First-principles data

We ran a collision-limit estimate on ωB97M-V//PBE0-D3(BJ) on the gas-phase reaction Nb(tBu)Cl4 → NbCl4 + tBu (remark: not checked against measurements) and found that its log10 of an upper bound on the high-pressure rate constant in s⁻¹ (200 °C) is 8.1, its log10 of an upper bound on the high-pressure rate constant in s⁻¹ (300 °C) is 10.1 and its log10 of an upper bound on the high-pressure rate constant in s⁻¹ (400 °C) is 11.5.
We ran rev-vdW-DF2//r2SCAN+rVV10 on the reaction La(CH3COO)* + F* + CH3COOH(g) → La(CH3COO)2* + HF(g) at a top La atom (originally bonded to 9 F) on LaF3(0001) (1.33 nm² cell) (remark: not checked against measurements) and found that its reaction energy of the ligand's uptake is -0.13 eV.
When the initial uptake of isopropoxodimethylaluminium after the inhibitor acetylacetone (enol) (100 Pa; a layer with a one-molecule gap in each cell wherever it stays) on clean W(110) vs. amorphous SiO2 with 4.1 OH/nm² (precursor pressure of 10 Pa) is calculated with transition-state theory on optB88-vdW//r2SCAN+rVV10 (no better than guessing on published processes) (remark: r2SCAN+rVV10 missed its lab check on sticking probabilities; first steps on ideal surfaces, not a film's selectivity; one patch of a glass that a learned potential made; the reference surface relaxed to a lower form; the slab has a lower form; this approach missed its lab check on selectivity; uptake on SiO2 may be too high; uptake on W(110) may be too high), the log10 of the uptake rate on W(110) over that on SiO2 (150 °C) is 0.0, the log10 of the uptake rate on W(110) over that on SiO2 (250 °C) is 0.0 and the log10 of the uptake rate on W(110) over that on SiO2 (350 °C) is -0.2.
We ran ωB97X-D3(BJ) on the gas-phase reaction HF + SiH(OSiH3)3 → H2 + SiF(OSiH3)3 (second reactant: a molecular model of a hydride; surface modeled: silica) and found that its activation entropy at 298 K and 1 bar (from separated reactants, singlet path) is -145.2 J/(mol K) and its zero-point contribution to the activation enthalpy (from separated reactants, singlet path) is 0.3 kJ/mol.
When the reaction Si-N + H2O → Si-OH + H-N of one molecule with one Si-N bond in Si2N2O (amorphous) (transition structure for attack on a 1.88 Å bond picked for a low-energy TS, target Si 4-fold coordinated by N, leaving N 3-fold by Si at 89° and 156° to the bond) is calculated with r2SCAN+rVV10 (remark: a learned potential made the glass; other bonds change too), the Bader charge of the attacked Si is 3.09 e, the Bader charge of the leaving N is -2.23 e, the Bader charge of the molecule's O is -1.46 e and the Bader charge of the transferred H is 0.67 e.
We ran rev-vdW-DF2//r2SCAN+rVV10 on the reaction SiH2Cl2(g) → SiH2Cl* + Cl* (dissociative adsorption; the two halves go to facing atoms of two dimer rows) at whichever two nearby dimer atoms give the lowest path (bare Si and bare Si) on clean Si(001)-2x1 with its in-plane lattice constant changed by +3.0% (2.51 nm² surface cell) (remark: r2SCAN+rVV10 missed its lab check on barriers; a bare dimer is flat rather than buckled in some state; a barrierless path may exist; on this stretched face a flat dimer may be lower; the surface has already gained unpaired spins) and found that its activation barrier (from the adsorbed state) is 0.00 eV and its overall barrier (largest rise from any state to a later one) is 0.02 eV.
When one Zr atom on free-standing monolayer 1H-NbS2 with one S vacancy in the upper face (at the transition state for passing through) is calculated with rev-vdW-DF2, the height above the sheet's mid-plane is 2.31 Å, the Bader charge of Zr is 1.72 e, the Hirshfeld moment of Zr is 0.00 μB, the net spin moment is 0 μB, the shortest Zr-S distance is 2.43 Å and the shortest Zr-Nb distance is 2.91 Å.
When an O atom (bonded to 1 In and 3 Zn; 3.03 Å from the defect) at an O vacancy holding one H (charge -1; as H on metal; the missing O was bonded to 3 In; nearest metals In at 2.1 Å, In at 2.1 Å, In at 2.3 Å, In at 3.5 Å and Zn at 3.5 Å) in amorphous oxide of In and Zn in the atomic ratio 1:5 is calculated with r2SCAN meta-GGA (remark: not checked against measurements; a learned potential made the glass; it may ionize in a larger cell; metals trap two of the electrons, and in HSE06 such forms are almost never as stable as charge +1; without the cell's charged background, about 0.2 eV higher per unit of positive charge; with the core hole its sign may differ), the initial-state O 1s binding-energy shift (relative to its element's mean in the defect-free film) is 0.26 eV and the initial-state O 1s binding-energy shift (relative to the same atom without the defect) is -0.19 eV.